First-principles data

DFT-LDA gives TaVF in No. 8 (biaxially strained by +1% in the (001) plane) a density of states within about 0.2 eV of the Fermi level of 0.568 states/eV per atom, a mean Fermi velocity of 3.515 10⁵ m/s, an energy relative to the unstrained cell of 2.094 meV/atom and a mean in-plane stress, positive in tension of 2.594 GPa.
DFT (PBEsol) predicts that GeSi5C6 in No. 156 (-3% strain applied along the [11-20] axis) has a volume of 10.4 Å³ per atom.
SevenNet-l3i5 (machine-learned potential) gives Pd2GeIn in No. 21 a lowest optical phonon at the zone centre (negative if imaginary) of -53.35 cm⁻¹.
PBE+rVV10L predicts that MgAl2ZrO6 in No. 121 (under 5 GPa) has a computed smallest direct gap of 2.701 eV.
PBE+D3(BJ) gives Hg6SeS2Te3 in No. 157 a lowest optical phonon at the zone centre (negative if imaginary) of 11.11 cm⁻¹.
DFT-LDA predicts that half-Heusler ScNiSb has a volume of 17.7 Å³ per atom.
DFT (PBE) predicts that NdHf2Rh3Co2 in No. 55 has an energy of formation of -0.42 eV per atom.
DFT (PBEsol) predicts that ordered In2.5Al0.5NSb2 in No. 156 has a volume of 27.1 Å³ per atom.
PET-OMat-S (machine-learned potential) predicts that ordered Mo3Ga0.5Al0.5 in No. 200 has a volume of 15.3 Å³ per atom.
DFT (PBE) gives TiWCP in P-6m2 (-0.5% uniaxial strain along [0001]) a lattice constant a of 3.194 Å, a lattice constant c of 11.37 Å, a density of 9.085 g/cm³, a mean distance to the nearest neighbour of 2.250 Å, a shortest distance from C to its first shell of neighbours of 2.158 Å and a longest distance from C to its first shell of neighbours of 2.169 Å.
DFT (PBEsol) predicts that Tl2OsBr6 in Fm-3m has a lowest optical phonon at the zone centre (negative if imaginary) of -28.07 cm⁻¹.
PET-MAD-S 1.6+D3(BJ) (machine-learned potential) predicts that GaTe in No. 160 has a lowest optical phonon at the zone centre (negative if imaginary) of 48.45 cm⁻¹.
PET-OMat-S (machine-learned potential) gives K3SbBi2O9 in No. 123 a bulk modulus of 83 GPa.
PBE+D3(BJ) gives AlB5N6 in P-62m (+3% biaxial strain in the (0001) plane) a strain normal to the (0001) plane of -0.060 %.
PET-MAD-S 1.6 (machine-learned potential) gives Pb2SnTiO6 in No. 99 (-1.2% strain applied along the [110] axis) a volume of 13.2 Å³ per atom.
r2SCAN meta-GGA gives rh-In2O3 a lattice constant a of 5.508 Å, a lattice constant c of 14.56 Å, a density of 7.231 g/cm³, a mean distance to the nearest neighbour of 2.130 Å, a shortest distance from In to its first shell of neighbours of 2.130 Å and a longest distance from In to its first shell of neighbours of 2.258 Å. As measured, it has a = 5.487, c = 14.51 Å (α, corundum) and a density of 7.3115 g/cm³ (α, corundum).
r2SCAN meta-GGA gives ordered Hf0.5Ti0.5VO4 in No. 6 (biaxially strained by -3% in the (001) plane) a density of states within about 0.4 eV of the Fermi level of 0.148 states/eV per atom, a spin polarisation near the Fermi level of 99.66 % and a largest spin moment on one atom of 1.090 μB.
r2SCAN meta-GGA gives ordered GeS0.5Te0.5 in No. 8 ((001) biaxial strain, ε_∥ = +2%, ε_⊥ = 0) a mean distance to the nearest neighbour of 2.586 Å, a shortest distance from Te to its first shell of neighbours of 2.795 Å and a longest distance from Te to its first shell of neighbours of 3.415 Å.
vdW-DF-C09 predicts that Ba2HfPbO6 in P4/mmm (remark: doubtful: the gap is so narrow that the bands may be crossed or inverted) has a computed band gap of 0.06 eV.
rev-vdW-DF2 gives TiPtS2Se2 in No. 164 (biaxially strained by +2% in the (0001) plane) an energy relative to the unstrained cell of 7.018 meV/atom and a mean in-plane stress, positive in tension of 2.787 GPa.
DFT (PBE) predicts that ordered Hf0.5Ti0.5O2 in No. 14 (+6.75% shear, axes [001] and [010]) has a mean electron mass of 1.06 electron masses.
DFT (PBE) gives Y2CoAl8 in No. 123 (under 15 GPa) a lattice constant a of 4.034 Å, a lattice constant c of 10.69 Å, a density of 4.319 g/cm³, a mean distance to the nearest neighbour of 2.637 Å, a shortest distance from Al to its first shell of neighbours of 2.378 Å and a longest distance from Al to its first shell of neighbours of 2.880 Å.
MACE-MPA-0 (machine-learned potential) predicts that Mg2ScTaO6 in No. 25 (remark: without LO-TO splitting) has a top optical phonon of 826 cm⁻¹.
DFT (PBE) gives ordered Ge0.5Si0.5O2 in No. 5 (biaxially strained by -1.2% in the (001) plane) a longest distance from Ge to its first shell of neighbours of 1.759 Å and a strain normal to the (001) plane of 0.261 %.
DFT (PBE) gives Fe3SSe2 in No. 63 (same cell size and shape as Cu3SSe2) a density of states within about 0.4 eV of the Fermi level of 1.038 states/eV per atom, a spin polarisation near the Fermi level of -37.32 % and a largest spin moment on one atom of 2.697 μB.
DFT-LDA predicts that Pt10HgPbSi2 in Pmmm (remark: doubtful: it includes the strain energy of another functional's geometry) has an energy of formation of -0.38 eV per atom.
MS2 gives a freestanding sheet of WTe2 an ionization potential of 4.83 eV.
DFT (PBE) predicts that Ag2CuIn in No. 156 (under 4 GPa) has a density of states within about 0.4 eV of the Fermi level of 0.291 states/eV per atom.
r2SCAN meta-GGA predicts that spinel FeIn2S4 has a net moment of 0.57 μB per atom.
HSE06@PBE gives ordered Mg0.25Cd0.25Zn0.5Se in No. 6 a computed band gap of 2.11 eV.
DFT-LDA predicts that ordered Ba0.5Ca0.5ZrO3 in No. 123 (remark: doubtful) has an energy of formation of -3.59 eV per atom.
DFT (PBEsol) gives TiMo3 in R-3m an elastic Debye temperature of 408.8 K.